Computed values

crystal  space group  case  method  remark  result
Hf2RuZn  Fm-3m  -  GGA-PBEsol  -  B_0 164 GPa
CsInO2  R3m  -  r²SCAN  -  lowest optical-branch frequency at the BZ center (negative for an imaginary mode) 58.07 cm-1; κ_lat ⊥ c at 300 K 8.100 W m⁻¹ K⁻¹
AlMoRu  I4mm  -  WC  -  in-plane ρλ product 11.79 10⁻¹⁶ Ω m²; ρλ figure of merit for c-axis transport 12.08 10⁻¹⁶ Ω m²
Al₃CuRh₂  P3m1  -  GGA-PBEsol  doubtful  ρλ figure of merit for c-axis transport 27.29 10⁻¹⁶ Ω m²
ordered Cd₀.₆Hg₀.₄Se  I4̄m2  -2% [100] uniaxial strain  r²SCAN  -  calculated E_g^dir 0.209 eV
AgLa₃N₃  P4/mmm  -  r²SCAN  -  crystal density 7.226 g/cm³; mean NN distance 2.353 Å; a-axis lattice constant 3.763 Å; lattice constant c 9.195 Å; average distance from the Ag site to its 2 nearest neighbors 2.119 Å
PdSi₄TiZr₂  Pm  -  r²SCAN  -  DOS near E_F (about ±0.2 eV) 0.525 states/eV per atom
titanium disulphide  C2/m  -  GGA-PBEsol  -  lowest optical-branch frequency at the BZ center (negative for an imaginary mode) 61.53 cm-1